DFT results

At the r2SCAN + a Boltzmann size-effect model level, tetragonal YAu$_{2}$Si$_{2}$ (space group #139) (J ∥ [100] on (001), single crystal, Fuchs-Sondheimer-type diffuse surfaces with p = 0) (remark: not checked against measurements; its bulk resistivity comes from a calculation that missed its lab check) shows a square-wire resistivity at 295 K and 5 nm linewidth of 53.0 uOhm cm, a square-wire resistivity at 295 K and 10 nm linewidth of 35.3 uOhm cm and a square-wire resistivity at 295 K and 20 nm linewidth of 26.5 uOhm cm.
At the r2SCAN + a Boltzmann size-effect model level, MoPt (space group Pmma) (averaged over orientations, single crystal with fully diffuse surfaces) (remark: not checked against measurements; its bulk resistivity comes from a calculation that missed its lab check) shows a square-wire resistivity at 295 K and 5 nm linewidth of 47.3 uOhm cm, a square-wire resistivity at 295 K and 10 nm linewidth of 33.8 uOhm cm, a square-wire resistivity at 295 K and 20 nm linewidth of 27.0 uOhm cm and a square-wire resistivity at 295 K and 50 nm linewidth of 23.1 uOhm cm.
According to r2SCAN + a Boltzmann size-effect model, B19 WIr ((101) single crystal, in-plane transport perpendicular to [010], fully diffuse surface scattering (p = 0)) (remark: not checked against measurements; its bulk resistivity comes from a calculation that missed its lab check) has a square-wire resistivity at 295 K and 5 nm linewidth of 28.4 uOhm cm, a square-wire resistivity at 295 K and 10 nm linewidth of 19.9 uOhm cm and a square-wire resistivity at 295 K and 20 nm linewidth of 15.7 uOhm cm.
According to r2SCAN + a Boltzmann size-effect model, B2 MgAg (space group #221) ((001) single crystal, in-plane transport perpendicular to [100], fully diffuse surface scattering (p = 0)) (remark: not checked against measurements; its bulk resistivity comes from a calculation that missed its lab check) has a square-wire resistivity at 295 K and 5 nm linewidth of 17.7 uOhm cm, a square-wire resistivity at 295 K and 10 nm linewidth of 10.9 uOhm cm and a square-wire resistivity at 295 K and 20 nm linewidth of 7.44 uOhm cm.
According to r2SCAN + a Boltzmann size-effect model, CrB-type calcium monosilicide ((011) single crystal, in-plane transport perpendicular to [100], fully diffuse surface scattering (p = 0)) (remark: not checked against measurements; its bulk resistivity comes from a calculation that missed its lab check) has a square-wire resistivity at 295 K and 5 nm linewidth of 157 uOhm cm, a square-wire resistivity at 295 K and 10 nm linewidth of 109 uOhm cm and a square-wire resistivity at 295 K and 20 nm linewidth of 84.4 uOhm cm.
According to r2SCAN + a Boltzmann size-effect model, beta-brass (CuZn) (J ∥ [001] on (110), single crystal, Fuchs-Sondheimer-type diffuse surfaces with p = 0) (remark: not checked against measurements; its bulk resistivity comes from a calculation that missed its lab check) has a square-wire resistivity at 295 K and 5 nm linewidth of 15.4 uOhm cm, a square-wire resistivity at 295 K and 10 nm linewidth of 9.74 uOhm cm and a square-wire resistivity at 295 K and 20 nm linewidth of 6.83 uOhm cm.
According to r2SCAN + a Boltzmann size-effect model, orthorhombic Ni$_{5}$Al$_{3}$ (space group #65) ((011) top surface, in-plane current perpendicular to [100], single crystal, fully diffuse surfaces, setting with a < b) (remark: not checked against measurements; its bulk resistivity comes from a calculation that missed its lab check) has a square-wire resistivity at 295 K and 5 nm linewidth of 56.3 uOhm cm, a square-wire resistivity at 295 K and 10 nm linewidth of 36.6 uOhm cm and a square-wire resistivity at 295 K and 20 nm linewidth of 26.5 uOhm cm.
At the PBEsol + a Boltzmann size-effect model level, orthorhombic LaPt (space group #63) (orientation-averaged, single crystal, diffuse surface scattering (p = 0)) (remark: not checked against measurements; its bulk resistivity comes from a calculation that missed its lab check) shows a square-wire resistivity at 295 K and 5 nm linewidth of 40.2 uOhm cm, a square-wire resistivity at 295 K and 10 nm linewidth of 28.0 uOhm cm, a square-wire resistivity at 295 K and 20 nm linewidth of 21.9 uOhm cm and a square-wire resistivity at 295 K and 50 nm linewidth of 18.4 uOhm cm.
At the r2SCAN + a Boltzmann size-effect model level, Ga (space group Cmcm) ((110) top surface, current along [001], single crystal with fully diffuse surfaces) (remark: not checked against measurements; the lattice has imaginary phonons at 295 K in one or more functionals) shows a square-wire resistivity at 295 K and 5 nm linewidth of 19.2 uOhm cm, a square-wire resistivity at 295 K and 10 nm linewidth of 13.3 uOhm cm and a square-wire resistivity at 295 K and 20 nm linewidth of 10.4 uOhm cm.
At the r2SCAN + a Boltzmann size-effect model level, tetragonal LuOs$_{2}$Si$_{2}$ (space group #139) (J ∥ [010] on (101), single crystal, Fuchs-Sondheimer-type diffuse surfaces with p = 0) (remark: not checked against measurements; its bulk resistivity comes from a calculation that missed its lab check) shows a square-wire resistivity at 295 K and 5 nm linewidth of 50.0 uOhm cm, a square-wire resistivity at 295 K and 10 nm linewidth of 35.4 uOhm cm and a square-wire resistivity at 295 K and 20 nm linewidth of 28.0 uOhm cm.
According to r2SCAN + a Boltzmann size-effect model, B2 NiAl (space group Pm-3m) ((111) top surface, current in that plane and perpendicular to [10-1], single crystal with fully diffuse surfaces) (remark: not checked against measurements; its bulk resistivity comes from a calculation that missed its lab check) has a square-wire resistivity at 295 K and 5 nm linewidth of 20.8 uOhm cm, a square-wire resistivity at 295 K and 10 nm linewidth of 13.3 uOhm cm and a square-wire resistivity at 295 K and 20 nm linewidth of 9.37 uOhm cm.
According to PBEsol + a Boltzmann size-effect model, cubic VIr$_{3}$ (space group #221) (orientation-averaged, single crystal, diffuse surface scattering (p = 0)) (remark: not checked against measurements; its bulk resistivity comes from a calculation that missed its lab check) has a square-wire resistivity at 295 K and 5 nm linewidth of 31.5 uOhm cm, a square-wire resistivity at 295 K and 10 nm linewidth of 21.3 uOhm cm, a square-wire resistivity at 295 K and 20 nm linewidth of 16.1 uOhm cm and a square-wire resistivity at 295 K and 50 nm linewidth of 13.0 uOhm cm.